DFT results

Crystal & System & Functional & Remark & Result \\
\hline
gaseous HfCpCl2⁻ & singlet, anion of: dichloro(cyclopentadienyl)hafnium & r2SCAN-D4//ωB97X-D3(BJ) & a ground state's spin is unsure & electronic energy of the triplet relative to the singlet -0.02 eV \\
hydroxylated monoclinic HfO2(-111) with terminal and bridging OH densities of 2.3 and 2.3 nm⁻² respectively & band of the umbrella of CH3 bonded to Si (2 modes per cell) at the reacting site after the step O-H* + SiMe2(NMe2)2 → O-SiMe2(NMe2)* + HNMe2, supercell cross-section 1.3 nm² & rev-vdW-DF2 & not checked against measurements; the product may have lower forms & infrared intensity (per cell, field normal to the surface) 28 km/mol \\